DFT results

According to HSE06+D3, siderite (FeCO3) in R-3c (remark: D3 may have made this false) has an electronic permittivity of 3.21. According to r2SCAN, Sr2YNbO6 in P21/c has an electronic permittivity of 4.22. According to PBE0, thortveitite-type manganese pyrophosphate has an electronic permittivity of 2.88. According to r2SCANh, barium zinc pyrophosphate in No. 2 has an electronic permittivity of 2.76. At the HSE06 level, the barium neodymium copper oxide BaNd2CuO5 in No. 127 (r2SCAN+U relaxed structure) (remark: on the structure from r²SCAN+U) shows an electronic permittivity of 4.44. Measurements on CaF2 (Fm-3m) find an electronic permittivity of 2.06 (fluorite, at optical frequencies). According to r2SCAN with independent particles and G0W0's gap, fluorite calcium fluoride (structure from r2SCAN relaxation) has an electronic permittivity of 2.02. In experiments on Sc2O3 (Ia-3), the electronic permittivity is 4 (square of refractive index). At the r2SCANh level, cubic Sc2O3 in Ia-3 shows an electronic permittivity of 4.02. According to LDA, BiNbO4 in Pnna has an electronic permittivity of 6.37.